## rhombohedral CuPd3Se6 (R3, no. 146)
r2SCAN meta-GGA results
Re ε_r at 633 nm wavelength: -4.3
Im(ε) at 633 nm: 21

## orthorhombic CaAg5Ga7 (Imm2, no. 44)
r2SCAN meta-GGA results
Re ε_r at 633 nm wavelength: -18
Im(ε) at 633 nm: 25

## orthorhombic La3Ge7 (Cmmm, no. 65)
r2SCAN meta-GGA results
Re ε_r at 633 nm wavelength: -5.8
Im(ε) at 633 nm: 18

## Heusler Cu2ZrIn
r2SCAN meta-GGA results
Re ε_r at 633 nm wavelength: 1.0
Im(ε) at 633 nm: 17

## orthorhombic Y2RhSi (Amm2, no. 38)
r2SCAN meta-GGA results
Re ε_r at 633 nm wavelength: -4.9
Im(ε) at 633 nm: 18

## Zr2Cu3Ga4 (Cmce)
r2SCAN meta-GGA results
Re ε_r at 633 nm wavelength: -2.0
Im(ε) at 633 nm: 19

## tetragonal CrFe6Ge (P4/mmm, no. 123)
r2SCAN meta-GGA results
Re ε_r at 633 nm wavelength: -4.7
Im(ε) at 633 nm: 38

## Ti2NbGa3 (Cmmm)
r2SCAN meta-GGA results
Re ε_r at 633 nm wavelength: 1.5
Im(ε) at 633 nm: 17

## orthorhombic NaBaRh4P4 (Cmmm, no. 65)
r2SCAN meta-GGA results
Re ε_r at 633 nm wavelength: 4.1
Im(ε) at 633 nm: 9.2

## tetragonal YNi2Zn9 (I41/amd, no. 141)
r2SCAN meta-GGA results
Re ε_r at 633 nm wavelength: -5.6
Im(ε) at 633 nm: 22

## hexagonal Ti6Sn2Sb (P-62m, no. 189)
r2SCAN meta-GGA results
Re ε_r at 633 nm wavelength: -0.72
Im(ε) at 633 nm: 13

## monoclinic HfZr2TiN4 (P2/m, no. 10)
r2SCAN meta-GGA results
Re ε_r at 633 nm wavelength: -13
Im(ε) at 633 nm: 3.0

## orthorhombic Hf3Zr2Rh3 (Immm, no. 71)
r2SCAN meta-GGA results
Re ε_r at 633 nm wavelength: -7.1
Im(ε) at 633 nm: 24

## LiAg3Ir2O6 (C2/m)
r2SCAN meta-GGA results
Re ε_r at 633 nm wavelength: 9.6
Im(ε) at 633 nm: 4.2

## orthorhombic La3Ru2Pd2Ge4 (Immm, no. 71)
r2SCAN meta-GGA results
Re ε_r at 633 nm wavelength: 5.1
Im(ε) at 633 nm: 13

## hexagonal Co3Ga (P63/mmc, no. 194)
r2SCAN meta-GGA results
Re ε_r at 633 nm wavelength: -11
Im(ε) at 633 nm: 19

## tetragonal Sr2RuAgN (P4/mmm, no. 123)
r2SCAN meta-GGA results
Re ε_r at 633 nm wavelength: -2.9
Im(ε) at 633 nm: 9.8

## tetragonal Sc5CN4 (I4/m, no. 87)
r2SCAN meta-GGA results
Re ε_r at 633 nm wavelength: 2.9
Im(ε) at 633 nm: 6.8

## L12 TiPd3
r2SCAN meta-GGA results
Re ε_r at 633 nm wavelength: 3.8
Im(ε) at 633 nm: 60

## tetragonal La2MgZn4Si3 (P-4m2, no. 115)
r2SCAN meta-GGA results
Re ε_r at 633 nm wavelength: 6.2
Im(ε) at 633 nm: 21

## tetragonal MgCu4 (I4/m, no. 87)
r2SCAN meta-GGA results
Re ε_r at 633 nm wavelength: -13
Im(ε) at 633 nm: 3.7

## orthorhombic CaY5In6 (Immm, no. 71)
r2SCAN meta-GGA results
Re ε_r at 633 nm wavelength: -0.92
Im(ε) at 633 nm: 26

## ZnGa3Al (P-1)
r2SCAN meta-GGA results
Re ε_r at 633 nm wavelength: -40
Im(ε) at 633 nm: 38

## LaIr4Zn (P-6m2)
r2SCAN meta-GGA results
Re ε_r at 633 nm wavelength: -5.4
Im(ε) at 633 nm: 25